1. B3N2As (space group P3m1), 8 GPa: HISS calculated band gap 0.00 eV
2. SiN (space group Pnnm): hybrid DFT (HSE06) calculated smallest direct gap 3.365 eV
3. KAlS2 (potassium aluminum sulfide) (space group I-4m2): DFT (PBEsol) bulk modulus 44 GPa
4. ThTlInF6 (thorium thallium indium fluoride) (space group P-6): rSCAN (remark: doubtful: it includes the strain energy of another functional's geometry) formation energy -3.33 eV per atom